When Cl substituting for Se in ZrSSe (space group P-6m2) (1 in 8) is calculated with DFT-LDA, the density of states within about 0.4 eV of the Fermi energy is 0.370 states/eV per atom. We ran DFT (PBE) on rhombohedral Li$_{2}$IrOsO$_{6}$ (space group R$\bar{3}$) and found that its density of states within about 0.4 eV of the Fermi energy is 0.460 states/eV per atom. When orthorhombic TaNb$_{2}$C$_{3}$ (space group Immm) (biaxial ε$_{∥}$ = +2% in (001) ∥ {110}_cubic) is calculated with DFT (r2SCAN), the density of states within about 0.4 eV of the Fermi energy is 0.341 states/eV per atom. When Sb replacing Ge (6-fold site) in orthorhombic PtNi$_{3}$Ge$_{2}$Si$_{2}$ (space group Amm2) (with 12.5% antimony) is calculated with DFT (PBEsol), the density of states within about 0.4 eV of the Fermi energy is 0.342 states/eV per atom. When the (100) surface of PdNiGe2 (space group Pmn21) (7.1 Å film) is calculated with DFT (PBE), the density of states within about 0.4 eV of the Fermi energy is 0.511 states/eV per atom. When cubic Ca$_{3}$GeN (space group Pm$\bar{3}$m) is calculated with DFT (PBEsol), the density of states within about 0.4 eV of the Fermi energy is 0.678 states/eV per atom, the modulus of rigidity (Hill average) is 40.82 GPa, the modulus of elasticity (Hill average) is 99.94 GPa, the C11 is 108.7 GPa, the C12 is 36.22 GPa and the C44 is 44.19 GPa. When Cd replacing In in trigonal InGa$_{3}$Te$_{4}$ (space group P3m1) (site fraction 1/4) is calculated with DFT-LDA (remark: doubtful), the density of states within about 0.4 eV of the Fermi energy is 0.123 states/eV per atom. We ran DFT-LDA on monoclinic In$_{2}$GaAlAs$_{2}$N$_{2}$ (space group Pm) and found that its density of states within about 0.4 eV of the Fermi energy is 0.091 states/eV per atom and its ΔE$_{mix}$ vs. Pm In$_{2}$GaAlN$_{4}$ and Pm In$_{2}$GaAlAs$_{4}$ is 149.0 meV per atom. When In replacing C in tetragonal Ge$_{5}$C (space group I$\bar{4}$m2) (site fraction 1/5) is calculated with DFT-LDA, the density of states within about 0.4 eV of the Fermi energy is 0.132 states/eV per atom. When Al replacing In in cubic Fe$_{3}$InC (space group Pm$\bar{3}$m) (with 12.5% aluminum) is calculated with DFT (PBEsol), the density of states within about 0.4 eV of the Fermi energy is 1.013 states/eV per atom, the spin polarisation near the Fermi level is -39.20 %, the M$_{tot}$ per cell is 25.44 Bohr magnetons and the maximum local spin moment is 1.145 Bohr magnetons. When In replacing Al (10-fold site) in rhombohedral RuCuAl$_{4}$ (space group R$\bar{3}$m) (site fraction 1/16) is calculated with DFT (r2SCAN), the density of states within about 0.4 eV of the Fermi energy is 0.372 states/eV per atom. We ran DFT-LDA on LiBeIrCu (space group F-43m) and found that its density of states within about 0.4 eV of the Fermi energy is 0.251 states/eV per atom. We ran DFT (PBE) on orthorhombic Ti$_{2}$CrN$_{3}$ (space group Immm) and found that its density of states within about 0.4 eV of the Fermi energy is 0.389 states/eV per atom, its spin polarisation near the Fermi level is -14.38 % and its maximum local spin moment is 2.072 Bohr magnetons. We ran DFT (PBEsol) on CoAl2 (space group P-3m1) and found that its density of states within about 0.4 eV of the Fermi energy is 0.652 states/eV per atom, its spin polarisation near the Fermi level is -12.08 % and its maximum local spin moment is 0.479 Bohr magnetons. We ran DFT (PBEsol) on orthorhombic Th$_{4}$Al$_{7}$Zn (space group C222$_{1}$) (mid pair) and found that its density of states within about 0.4 eV of the Fermi energy is 0.852 states/eV per atom and its pair interaction energy E$_{int}$ (negative values indicate attraction) is -0.003 eV. We ran DFT (r2SCAN) on Sn replacing Si (8-fold site) in orthorhombic Ca$_{5}$Si$_{3}$ (space group Fmmm) (site fraction 1/12) (remark: doubtful) and found that its density of states within about 0.4 eV of the Fermi energy is 0.302 states/eV per atom.